{"compound": "β-Si₃N₄(0001) with NH₂ at 6.0 × 10¹⁴ cm⁻² and NH at 6.0 × 10¹⁴ cm⁻²", "system": "reaction N-SiH(NMe2)2* + NH3 + NH3 → N-SiH(NH2)(NMe2)* + HNMe2 + NH3 (co-reactant's ligand exchange; following N-H* + SiH(NMe2)3 → N-SiH(NMe2)2* + HNMe2; the grafted Si is bonded to one NH of the surface), lateral cell size 1.50 nm²", "method": "rev-vdW-DF2//r2SCAN+rVV10", "remark": "r2SCAN+rVV10 missed its lab check on barriers", "energy barrier relative to the adsorbed reactants [eV]": 1.48, "ETS relative to the separated reactants [eV]": 0.83, "Ea,rev (from adsorbed products) [eV]": 1.23}
{"compound": "aminated monoclinic HfO2(001), with 3.8 bridging NH2 and 3.8 bridging OH per nm²", "system": "band of the N-H stretch of weakly hydrogen-bonded NH bonded to two Hf and Si (one mode per cell) at the reacting site after the step N-H* + SiMe3(NMe2) → N-SiMe3* + HNMe2, 1.1 nm² cell", "method": "rev-vdW-DF2", "remark": "such values missed their lab check in r2SCAN+rVV10; the product may have lower forms", "harmonic frequency [1/cm]": 3288}
{"compound": "α-Al2O3", "space_group": "R-3c", "system": "Ga on Al's site next to La on Al's site, charge +2, spin 1, about C1 symmetry, nucleus: O with 4 Al at 1.87 to 2.24 Å and 1 O at 2.11 Å, 7.3 Å from the atom with the most spin", "method": "r2SCAN on HSE06 geometries", "¹⁷O NQCC [MHz]": -7.82, "spin density integrated over the atom's Voronoi cell [electrons]": 0.491}
{"compound": "β-ZrF4(100) with one added ZrF4 unit", "system": "reaction Zr* + 4 F* + 3 Si(CH3)3(OCH3)(g) → ZrF(OCH3)3(g) + 3 SiF(CH3)3(g) at the added Zr atom (originally bonded to 6 F), 1.54 nm² cell", "method": "ωB97M-V//r2SCAN+rVV10", "remark": "r2SCAN+rVV10 missed its lab check on which materials etch", "overall reaction energy, normalized per atom removed [eV]": 1.78}
{"compound": "dehydrated amorphous SiO₂ with strained, exposed Si sites and 1.4 free OH/nm²", "system": "C atom (bonded to 3 H and O; C-O 1.48 Å) of intact adsorbed SiPh(OMe)3, surface concentration Γ = 0.69 nm⁻²", "method": "r2SCAN ΔSCF on r2SCAN+rVV10 geometries", "remark": "not checked against measurements; one small patch, and a learned potential made the glass; the surface is metastable, as it has a lower form; at best metastable, as a reacted form is lower", "core-level C 1s binding-energy shift (relative to C bonded to 3 H and O in gaseous SiPh(OMe)3, 1.42 Å from its heavy neighbour) [eV]": 0.81, "initial-state part of the C 1s shift (relative to C bonded to 3 H and O in gaseous SiPh(OMe)3, 1.42 Å from its heavy neighbour) [eV]": 1.67, "final-state (screening) part of the C 1s shift (relative to C bonded to 3 H and O in gaseous SiPh(OMe)3, 1.42 Å from its heavy neighbour) [eV]": -0.86}
{"compound": "pseudomorphic Al0.25Ga0.75N on GaN(0001)", "system": "Ga atom (bonded to 3 N at 1.94 Å; 2.0 Å from the defect's centre; 4.2 Å into the Al0.25Ga0.75N from the interface at the Ga face (0001) of GaN) at an N vacancy (charge +1; 3.5 Å into the Al0.25Ga0.75N from the interface at the Ga face (0001) of GaN) in a stack", "method": "r2SCAN ΔSCF on HSE06 geometries", "remark": "atoms' shifts narrowly missed their lab check; one small model of the interface; the alloy is an ordered stand-in", "change in the same atom's Ga 2p binding energy on introducing the defect [eV]": 0.49}
{"compound": "hydroxylated monoclinic ZrO₂(1̄11) surface with a bridging OH density of 4.5 nm⁻²", "system": "reaction OH* + CF3COOH → O2CCF3* + H2O (surface group's replacement), lateral cell area of 1.33 nm²", "method": "HSE06-D3(BJ)//r2SCAN+rVV10", "remark": "not checked against measurements; a barrierless path may exist; a higher saddle may lie on the way; a lower path may exist; the product isn't quite the equation's; the saddle covers only a later part of the step; the saddle covers only part of the step", "activation energy of the reverse reaction starting from the adsorbed products [eV]": 0.31}
{"compound": "V_O defect in the interface region of a-La₂O₃ on a-HfO₂", "system": "a-HfO₂ side, 3.2 Å from interface 2, site with 3 Hf nearest neighbors, Fermi level at the valence band maximum of a-La₂O₃, O₂ molecule reference", "method": "HISS", "remark": "one site in one model; not converged with the cell's size; a lower structure may be missing; not checked against measurements", "E^f (q = +2) [eV]": -1.38}
{"compound": "densified a-SiO₂ with one extra Ir atom", "system": "charge state 0, averaged over cells", "method": "PBEsol on r2SCAN geometries", "remark": "not checked against measurements; the glass is a bond-switching model", "diffusion barrier for 10 Å of travel starting at the global-minimum site [eV]": 1.86}
{"compound": "vanadium(III) nitride", "space_group": "P6̄m2, hexagonal", "system": "vacancy-assisted Nb migration, on the V sublattice, in a pair with one V vacancy", "method": "DFT-r2SCAN", "remark": "not checked against measurements", "Eb(solute–vacancy), with Eb > 0 for attraction [eV]": 0.65}
{"compound": "non-crystalline In–Ga–Zn oxide with [In]:[Ga]:[Zn] = 2:1:2", "system": "O atom (bonded to 2 In and 2 Zn; to 1 In and 2 Zn without the defect; 3.49 Å from the defect) at an O vacancy holding one H (charge +1; as H on metal; the missing O was bonded to 1 Ga and 3 Zn; nearest metals Zn at 2.0 Å, Zn at 2.2 Å, Ga at 2.3 Å, Zn at 2.7 Å and Zn at 3.3 Å)", "method": "DFT-r2SCAN", "remark": "such values missed their lab check; a learned potential made the glass", "¹⁷O quadrupole coupling constant (C_Q) [MHz]": 1.96, "asymmetry parameter of the nuclear quadrupole interaction": 0.71}
{"compound": "C54 TiSi₂(001)/TiN(111) (N-terminated) coincidence interface with Si at a substitutional Ti site", "system": "substituting on the most open Ti site, one antisite atom per 1.38 nm², matched at 7:19 surface cells, rotated by 4.2°, TiN strained by -3.1% and -3.6%, with a the shortest axis and c the longest", "method": "DFT-r2SCAN", "remark": "not checked against measurements; an idealized interface, with no sites tried inside the TiN", "segregation energy relative to a substitutional site in bulk TiSi₂ (negative = favorable segregation) [eV]": -1.10}
{"compound": "nickel monosilicide", "space_group": "Pnma, orthorhombic", "system": "O diffusing interstitially, highest TS for [010] diffusion, O coordination: 2 Si + 2 Ni", "method": "DFT-r2SCAN", "remark": "rough, from a coarse k-mesh", "trace of the relaxation volume tensor [Å3]": 10.4}
{"compound": "polar orthorhombic (Pca21) ZrO2 with N on 1.56% of the anion sites and H on 1.56% of the anion sites", "system": "stress-free, Zr32O62NH cell", "method": "DFT-r2SCAN", "remark": "not checked against measurements", "ε∞ (mean)": 5.11}
{"compound": "the reactant complex of the gas-phase protolysis Al(CH3)2Cl + H2O2 → Al(CH3)(OOH)Cl + CH4", "system": "singlet", "method": "PBE0-D3(BJ)//ωB97X-D3(BJ)", "remark": "not checked against measurements", "H_rel (298 K, separated reactants as zero) [kJ/mol]": -82.6}
{"compound": "Ru", "space_group": "P63/mmc", "system": "randomly placed Pt atoms on Ru sites, 12.0 per 100 lattice sites", "method": "DFT-PBEsol", "typical Pt–Pt nearest-neighbor distance [Å]": 2.71, "typical nearest-neighbor distance from Pt to Ru [Å]": 2.64, "typical Ru–Ru nearest-neighbor distance [Å]": 2.61}
{"compound": "Σ5 (110)/(7-10)[001] asymmetric tilt grain boundary in bcc Fe", "method": "RPBE", "remark": "not checked against measurements", "work of separation, W_sep [J/m2]": 2.83}
{"compound": "amorphous In-Ga oxide (In:Ga = 1:5)", "system": "O atom (bonded to 3 Ga; 3.08 Å from the defect) at interstitial H (charge -1; as a hydroxyl; nearest metals Ga at 2.2 Å, Ga at 2.4 Å, In at 2.7 Å, In at 3.0 Å and Ga at 3.2 Å)", "method": "DFT-r2SCAN", "remark": "such values missed their lab check; a learned potential made the glass; metals trap two of the electrons, and in HSE06 such forms are almost never as stable as charge +1; includes a lasting rearrangement of the glass", "¹⁷O quadrupole coupling constant (C_Q) [MHz]": 6.20, "asymmetry parameter of the nuclear quadrupole interaction": 0.27}
{"compound": "a-Ga-Zn-O (cation ratio Ga:Zn = 2:1)", "system": "O atom (bonded to 2 Ga; 2.53 Å from the defect) at an O vacancy (charge 0; the missing O was bonded to 2 Ga and 1 Zn; nearest metals Ga at 1.2 Å, Ga at 1.5 Å, Zn at 2.7 Å, Ga at 3.5 Å and Zn at 3.6 Å)", "method": "HSE06 on r2SCAN geometries", "remark": "such values missed their lab check; a learned potential made the glass; includes a lasting rearrangement of the glass; the sign means little, as η is near 1", "¹⁷O quadrupole coupling constant (C_Q) [MHz]": -5.13}
{"compound": "C_N(inner) in freestanding 1L WSi₂N₄", "method": "rev-vdW-DF2", "remark": "a shallow level, mostly set by the cell's size; depends on the cell's size; such values missed their lab check", "acceptor level (0/-1) above Ev [eV]": 0.42, "acceptor level (0/-1) below Ec [eV]": 1.66, "(0/-1) charge transition level relative to the vacuum level [eV]": -4.92}
{"compound": "the gas-phase dissociation CrO2(OH)(OtBu) → CrO(OH)(OtBu) + O", "method": "PBE0-D3(BJ)//ωB97X-D3(BJ)", "remark": "not checked against measurements; the double hybrid and the other functionals disagree", "bond dissociation energy at 0 K [eV]": 4.10}
{"compound": "amorphous Ga₂O₃ (a-Ga₂O₃)", "system": "O atom (bonded to 3 Ga; 3.89 Å from the defect) at an O vacancy (charge +2; the missing O was bonded to 4 Ga; nearest metals Ga at 2.1 Å, Ga at 2.2 Å, Ga at 2.3 Å, Ga at 2.5 Å and Ga at 3.4 Å)", "method": "HSE06 on r2SCAN geometries", "remark": "such values missed their lab check; a learned potential made the glass", "¹⁷O quadrupole coupling constant (C_Q) [MHz]": 4.63}
{"compound": "(Ba, Ta) co-doped monoclinic Hf₀.₅Zr₀.₅O₂ (P21/c) with 6.25% Ba and 12.5% Ta on the cation sites", "system": "zero stress, one Hf₁₃Zr₁₃Ta₄Ba₂O₆₄ special quasirandom structure (SQS)", "method": "DFT-PBEsol", "remark": "not checked against measurements; the monoclinic phase is strongly distorted", "energy above the polar orthorhombic phase (Pca2_1) [meV per formula unit]": -59.9}
{"compound": "amorphous InGaZnO₄ capped with amorphous SiO₂", "system": "O vacancy with added N (charge +5; 0.9 Å into the amorphous InGaZnO4 from the interface; nearest its centre are N at 0.0 Å, O at 1.2 Å and O at 1.3 Å) in a stack", "method": "PBEsol on HSE06 geometries", "remark": "atoms' shifts narrowly missed their lab check; one small model of the interface; includes a wider rearrangement of the stack; an unsure alignment; atoms move off their sites", "defect-induced initial-state In 3d core-level shift for one atom 3.0 Å from the defect center [eV]": 0.73, "defect-induced initial-state O 1s core-level shift for one atom 3.2 Å from the defect center [eV]": 0.60, "defect-induced initial-state Ga 2p core-level shift for one atom 3.4 Å from the defect center [eV]": 0.65, "initial-state contribution to the defect-induced O 1s binding-energy shift ΔEB of an individual atom 3.4 Å from the defect center (algebraically lower of 2 distinct shifts at that distance) [eV]": 0.59, "initial-state O 1s BE shift due to the defect for the atom with the higher of 2 distinct values 3.4 Å from its center [eV]": 0.89, "defect-induced initial-state O 1s core-level shift for one atom 3.6 Å from the defect center [eV]": 0.55}
{"compound": "GaN in the NaCl (B1) structure containing 8.33% lithium and 8.33% phosphorus on the metal sites", "system": "zero stress, one Ga₄₀Li₄P₄N₄₈ special quasirandom structure (SQS)", "method": "DFT-PBEsol", "remark": "the same calculation in r2SCAN+rVV10 missed its lab check", "total energy relative to the wurtzite structure [meV per formula unit]": 608.6}
{"compound": "gas-phase dissociative electron attachment e⁻ + NbF4(NEtMe) → NbF4 + NEtMe⁻", "method": "r2SCAN-D4//ωB97X-D3(BJ)", "remark": "not checked against measurements", "reaction threshold energy from thermochemistry at 0 K [eV]": 2.57}
{"compound": "cyclo-CH₂CHCHCH₂CHCHCHCH adsorbed on Rh(100)", "method": "optB88-vdW//rev-vdW-DF2", "remark": "the same calculation in rev-vdW-DF2 missed its lab check", "binding energy to the surface (negative if bound) [eV]": -3.57, "ΔEf [CH₄(g)/H₂(g) reference] [eV]": 5.80}
{"compound": "WZ Zn₀.₆₇Mg₀.₃₃O(0001) between B-terminated ZrB₂(0001) plates with no voltage across them", "system": "8 cation layers thick, ordered alloy with zigzag minority-cation chains, AlB₂-type ZrB₂ strained to match the film, abrupt interfaces, single domain", "method": "RPBE on r2SCAN+rVV10 geometries", "remark": "not checked against measurements; carriers spilled into the film in r2SCAN+rVV10, so barriers and fields reflect a pinned band edge, not the interface", "Ez in the film (+z along the out-of-plane polarization) [MV/cm]": 11.8}
{"compound": "hexagonal lanthanum sesquioxide", "system": "F–Zr complex (F_O–Zr_La), charge +1, spin 1/2, on the O site with 6 La at a mean 2.73 Å, about C1 symmetry, nucleus: La with 7 O at 2.34 to 2.78 Å, 6.39 Å from the atom with the most spin", "method": "DD-PBE0 on HSE06 geometries", "remark": "hardly checked against measurements for such a metal; the isotropic part lacks core polarization", "isotropic hyperfine constant a_iso of ¹³⁹La [MHz]": 13.4, "axial component T of the ¹³⁹La A-tensor (A∥ = a_iso + 2T) [MHz]": -0.23}
{"compound": "dimerized Si(100) (2×1) fully covered by OH/H pairs, one per dimer, with the OH groups in line along one side of the row", "system": "C atom (in C10H10Ni; bonded to H, 2 C and Ni; one of 8 alike) of reacted NiCp2 (inserted into a surface Si-Si bond), surface concentration Γ = 0.85 nm⁻²", "method": "HSE06 ΔSCF on r2SCAN+rVV10 geometries", "remark": "its lab check passed, but had no case like this; the surface is metastable, as it has a lower form; other products may be lower", "C 1s core-level binding energy (CLBE, from the surface's pre-adsorption vacuum level, aligned to one measured peak) [eV]": 289.20}
{"compound": "non-crystalline In–Ga–Zn oxide with [In]:[Ga]:[Zn] = 2:3:1", "system": "O atom (bonded to 1 In and 2 Ga; 3.60 Å from the defect) at an O vacancy (charge +2; the missing O was bonded to 1 In and 2 Ga; nearest metals In at 2.0 Å, Ga at 2.3 Å, Ga at 2.5 Å, Ga at 3.5 Å and Ga at 3.7 Å)", "method": "HSE06 on r2SCAN geometries", "remark": "such values missed their lab check; a learned potential made the glass; includes a lasting rearrangement of the glass", "¹⁷O quadrupole coupling constant (C_Q) [MHz]": 4.60}
{"compound": "w-aluminium nitride", "system": "Ga–H complex (Ga_Al–Hᵢ), charge 0, spin 1/2, about Cs symmetry, nucleus: N with 4 Al at 1.88 to 1.90 Å, 2.32 Å from the atom with the most spin", "method": "DFT-HSE06", "remark": "this charge is never the stable one", "¹⁴N isotropic hyperfine coupling constant [MHz]": 8.63, "nitrogen-14 anisotropic hyperfine parameter (A∥ − a)/2 [MHz]": 3.12, "¹⁴N NQCC [MHz]": -0.04, "spin density integrated over the atom's Voronoi cell [electrons]": 0.056, "s-projected spin magnetization within the atom's PAW sphere [electrons]": 0.004, "p-orbital spin population in the atom's PAW sphere [electrons]": 0.038}